DFT results

SCAN predicts that Nb₃Pd₂ in I4/mmm, #139 has an electronic density of states near the Fermi level (within about 0.2 eV) of 0.715 states/eV per atom.
DFT-r2SCAN gives ScPtPd₂ in P4/mmm, #123 an a of 3.984 Å, a c of 3.959 Å, a density of 11.97 g/cm^3 and an average nearest-neighbor distance of 2.808 Å.